First-principles data

HSE06 with spin–orbit coupling run on AuO8RbSe2 (space group C2/m), free holes (remark: The holes are so heavy that they may hop rather than move in bands, which the calculation assumes) finished: highest power factor over relaxation time (300 K) = 13 ×10¹⁰ W/(m K² s), highest power factor over relaxation time (600 K) = 14 ×10¹⁰ W/(m K² s), highest power factor over relaxation time (900 K) = 14 ×10¹⁰ W/(m K² s)
r2SCAN run on C8TaTi7 (space group Fm-3m) finished: phonon-limited resistivity at 300 K = 13.0 μΩ cm
r²SCAN+U run on Bi2CoO8Ru (space group Cmmm), at 300 K finished: lattice thermal conductivity within one 100 nm grain (a) = 7.7 W/(m K), lattice thermal conductivity within one 100 nm grain (b) = 7.1 W/(m K), lattice thermal conductivity within one 100 nm grain (c) = 8.0 W/(m K)
r2SCAN run on CaHf4O12Sr3 (space group Pm) finished: volume = 13.4 Å³/atom
r²SCAN with spin–orbit coupling run on Ca2N3Nb (space group C2/c), mobile electrons finished: Seebeck coefficient at 300 K (doping 1e+18 per cm³) = -489 μV/K, Seebeck coefficient at 300 K (doping 1e+19 per cm³) = -294 μV/K, Seebeck coefficient at 300 K (doping 1e+20 per cm³) = -121 μV/K, Seebeck coefficient at 300 K (doping 1e+21 per cm³) = -34 μV/K
r²SCAN+U run on BaV(SO4)2 (space group R-3), at 300 K finished: lattice thermal conductivity within one 100 nm grain (a) = 2.5 W/(m K), lattice thermal conductivity within one 100 nm grain (b) = 2.5 W/(m K), lattice thermal conductivity within one 100 nm grain (c) = 1.8 W/(m K)
r2SCAN run on B2BiO6Sc (space group R-3) finished: rms displacement at 298 K (Bi, c) = 0.081 Å, rms displacement at 298 K (Bi, perpendicular to c) = 0.079 Å, rms displacement at 298 K (Sc, c) = 0.075 Å, rms displacement at 298 K (Sc, perpendicular to c) = 0.070 Å, rms displacement at 298 K (B, c) = 0.085 Å, rms displacement at 298 K (B, perpendicular to c) = 0.073 Å
r2SCAN run on O6PtSr3Zn (space group R-3c) finished: rms displacement at 298 K (Sr, c) = 0.080 Å, rms displacement at 298 K (Sr, perpendicular to c) = 0.075 Å, rms displacement at 298 K (Zn, c) = 0.070 Å, rms displacement at 298 K (Zn, perpendicular to c) = 0.094 Å, rms displacement at 298 K (Pt, c) = 0.053 Å, rms displacement at 298 K (Pt, perpendicular to c) = 0.057 Å